DFT results

Calculations on a neutral Ag-on-Ca antisite (AgCa) in CaMg2LaAg4 (R-3m, #166) (supercell of 32 atoms) with vdW-DF2 yield an electronic DOS in a window of about ±0.4 eV centered on the Fermi energy of 0.551 states/eV per atom.
Calculations on a two-dimensional crystal of thallium(I) oxide (R-3m, #166) (2 ML) with DFT (LDA) yield a hole conductivity effective mass (directional harmonic mean) of 0.172 mₑ.